Simulation summary

bixbyite In2O3 in Ia-3, Ga on In's site next to Mo on In's site, charge +3, on the In site with 6 O at 2.13 to 2.23 Å, atom: Mo with 6 O at 1.81 to 2.17 Å, part of the defect
functional: DFT-r2SCAN
ground-state q_Bader(Mo): 2.79 e

adsorbate-free Ir(111), band of the C-H stretch of CH bonded to two C and Ir (the higher in wavenumber of 2 such; 4 modes per cell) at the reacting site after the step RuCp2 → Ru(C5H5)* + C5H5*, 1.0 nm² supercell
functional: DFT-PBEsol
remark: the product may have lower forms
mean bond distance of the stretching bonds: 1.095 Å